DFT results

- TiIr₅Si (titanium iridium silicide) (P4/mmm): r2SCAN D_calc 16.94 g/cm3, energy above the convex hull of competing phases 90 meV per atom, cohesive energy per atom 7.00 eV atom⁻¹, density of states at the Fermi energy 0.58 per eV per atom
- Ca₄Bi₃Sb (calcium bismuth antimonide) (P3m1): PBEsol shear modulus 17 GPa, Young's modulus 44 GPa
- orthorhombic TiSi (210) deposited on cubic SrS (100): r2SCAN+rVV10 shortest interfacial contact distance 2.63 Å, interface dipole (ID) 1.71 eV
- P4/mmm MnAl(001) on Fm-3m NaCl(100): r2SCAN+rVV10 (remark: this method failed a lab check: work of separation) work of separation W_sep 0.330 J m-2